DFT results

We ran r²SCAN on the Ga vacancy-3H complex in the near-interface region of Al2O3 on GaN(0001) (0.8 Å from the Al2O3/Ga-face GaN(0001) interface (interface 1), on the GaN side) (remark: one site in one model; one charge is only metastable; the same calculation in HSE06 missed its lab check) and found that its +1/0 trap level above the GaN valence band edge is -0.19 eV. We ran r²SCAN on an N DB with three Ga back bonds near the Si3N4/(1-100) GaN interface (distance from interface 1 into the GaN: 0.8 Å) (remark: one site in one model; the carrier is trapped on other atoms nearby; the same calculation in HSE06 failed its lab check on Si and SiC) and found that its 0/-1 trap level above the GaN valence band edge is 1.21 eV. When an interface-adjacent H interstitial at the coherent Al0.5Ga0.5N/GaN(0001) heterointerface (6.3 Å inside the Al0.5Ga0.5N layer from interface 1, the (0001) Ga-polar face of GaN meeting Al0.5Ga0.5N, binds 1 Ga + 1 N when charged +1 and 2 Al + 1 Ga when charged -1) is calculated with HISS (remark: one site in one model; a metastable level in HSE06; the H stays a proton, with its electrons on the stack's own atoms; its depth differs with its charge; the same calculation in HSE06 missed its lab check), the 0/-1 trap level above the GaN valence band edge is 2.38 eV. We ran TASK on near-interface O vacancy in HfO2/GaN(0001) (interface 2 between GaN (N face, (000-1)) and amorphous HfO2, 3.5 Å into the HfO2, 4 Hf nearest neighbours) (remark: one site in one model; a metastable level in HSE06; the same calculation in HSE06 missed its lab check) and found that its +1/0 trap level above the GaN valence band edge is 3.04 eV. When an N vacancy with added S near the interface of SiO2 on the polar faces of GaN (1.3 Å into the GaN from interface 1, the Ga face, (0001), of GaN against SiO2) is calculated with HISS (remark: one site in one model; the defect moves or rebonds away from this site; the same calculation in HSE06 missed its lab check), the +1/0 trap level above the GaN valence band edge is 3.63 eV. We ran HISS on an N vacancy with added H near the interface of Al2SiO5 on GaN(0001) (0.8 Å into the GaN from interface 2, the N face, (000-1), of GaN against Al2SiO5) (remark: one site in one model; a metastable level in HSE06; the passivant doesn't stay bonded at the defect; includes a wider rearrangement of the stack; its depth differs with its charge; the same calculation in HSE06 missed its lab check) and found that its +2/+1 trap level above the GaN valence band edge is 3.37 eV.